First-principles data

[HSE06-D3(BJ) on r²SCAN+rVV10 geometries] AbA AbA-stacked WSSe bilayer with the lower layer ordered Se-W-S and the upper layer S-W-Se, from the bottom, biaxial strain of -2%, stacking sequence read from the bottom up, capital letters denote anions (remark: not checked against measurements; sensitive to the layer spacing, which this method didn't relax): ΔE relative to AbA BcB stacking = 127.07 meV per unit cell
[r²SCAN+rVV10] bilayer of H-WSeTe (Te-W-Se from the bottom) on H-WSeTe (Se-W-Te from the bottom) with its upper layer shifted 1/6 of the cell's long diagonal from AbA AbA stacking, sites lettered from the bottom, anions in capitals, AbA BcB is at 1/3 (remark: not checked against measurements): ΔE relative to AbA BcB stacking = 41.85 meV per unit cell, vertical distance between the nearest atomic planes of adjacent layers = 4.018 angstrom, electrostatic potential difference (vacuum above minus vacuum below) = -4.5 mV